Computed values

compound	space group	system	functional	remark	result
Al2Ga2Sr	I4/mmm	-	PBE	-	density of states within about 0.4 eV of the Fermi energy 0.313 states/eV per atom
HfNbS4	P-3m1	-	rev-vdW-DF2	-	density of states within about 0.4 eV of the Fermi energy 0.343 states/eV per atom
V2Mn	P-3m1	Fe substituting for Mn, 1 in 9	PBEsol	-	density of states within about 0.4 eV of the Fermi energy 0.836 states/eV per atom
Ni2P2SSe5	-	2D sheet	PBE	not the ground state	density of states within about 0.4 eV of the Fermi energy 0.390 states/eV per atom; spin polarisation of the electronic states near the Fermi level 0.29 %; maximum local spin moment 1.121 μB
L1₁-ordered CuPt	-	neutral copper vacancy, 32 atoms/cell	PBE	-	density of states within about 0.4 eV of the Fermi energy 0.570 states/eV per atom
C3Nb2Ta	P-3m1	titanium replacing niobium, site fraction 1/8	rSCAN	-	density of states within about 0.4 eV of the Fermi energy 0.335 states/eV per atom
CHf2Sn MAX phase	-	neutral hafnium vacancy, 32 atoms/cell	r2SCAN	-	density of states within about 0.4 eV of the Fermi energy 0.292 states/eV per atom
Cu2O4Si	I4_1/amd	-	PBEsol	-	density of states within about 0.4 eV of the Fermi energy 0.221 states/eV per atom; spin polarisation of the electronic states near the Fermi level -7.10 %; maximum local spin moment 0.593 μB
WMo3S4Te4	Pm	P substituting for S (site 3 of 4), 25% P	r2SCAN	doubtful: the average over energy may be far from the value at the Fermi level itself, and can even change the other way	density of states within about 0.4 eV of the Fermi energy 0.300 states/eV per atom
CaNiP2Zn	I-4m2	platinum replacing nickel, site fraction 1/5	rVV10	-	density of states within about 0.4 eV of the Fermi energy 0.388 states/eV per atom
Ga4PSb3	P-43m	-	SCAN	doubtful	density of states within about 0.4 eV of the Fermi energy 0.035 states/eV per atom
Ba2LaCu3O6	P4/mmm	K substituting for Ba, 1 in 4	vdW-DF2	doubtful	density of states within about 0.4 eV of the Fermi energy 0.409 states/eV per atom
La2NP	R-3m	-	LDA	-	density of states within about 0.4 eV of the Fermi energy 0.183 states/eV per atom
GeSiZr	F222	-	r2SCAN	-	density of states within about 0.4 eV of the Fermi energy 0.310 states/eV per atom
Ge5Mo4Si3	Pm	arsenic replacing germanium (site 1 of 5), doped with 20% arsenic	PBEsol	-	density of states within about 0.4 eV of the Fermi energy 0.221 states/eV per atom
PdCu7	Pmmm	Cd substituting for Cu (site 4 of 4), 14.3% Cd	PBEsol	-	density of states within about 0.4 eV of the Fermi energy 0.299 states/eV per atom